First-principles data

niobium trisulphide-I, under biaxial strain of -0.8% in the (001) plane
functional: rev-vdW-DF2
V/N: 18.8 A^3/atom

Ta5Ga6 (Cmmm), at 20 GPa
functional: DFT (r2SCAN)
lattice parameter along the a axis: 4.267 Å
length of lattice vector b: 27.14 Å
cell parameter along the c axis: 2.787 Å
volumetric mass density: 13.62 g/cc
mean nearest-neighbour (NN) spacing: 2.544 Å
smallest first-neighbour distance of gallium: 2.337 Å

AtIBr$_2$ (Cmc2$_1$, orthorhombic)
functional: rVV10
harmonic mean of the directional hole effective masses: 1.326 m_e
G$_{VRH}$: 5.75 GPa
Young's modulus (Voigt–Reuss–Hill average): 15.03 GPa
Poisson's ratio (Voigt–Reuss–Hill average): 0.308

SrCaIr$_2$In$_8$ (Pmm2, orthorhombic)
functional: optB88-vdW
remark: doubtful: it includes the strain energy of another functional's geometry
formation energy: -0.34 eV atom⁻¹

CaSbO$_3$ (R$\bar{3}$, rhombohedral)
functional: r²SCAN+D3(BJ)
remark: doubtful
harmonic mean of the directional hole effective masses: 1.300 m_e

rutile niobium(IV) oxide
functional: TASK
mean density of states in a window of roughly ±0.2 eV centred on E$_F$: 0.434 states/eV per atom

Fe$_2$Mn$_3$Pt$_2$Ni (Pmm2, orthorhombic)
functional: PBEsol+DMFT
maximum PM-phase persistent d-shell moment: 3.720 μB
largest unscreened (instantaneous) d-shell local moment: 3.856 μB

stannite Cu$_2$HgSnS$_4$, under biaxial strain of -2% in the (001) plane
functional: PBEsol+D3(BJ)
elastic strain energy: 3.524 meV per atom
⟨σ$_∥$⟩ (tension positive): -1.378 GPa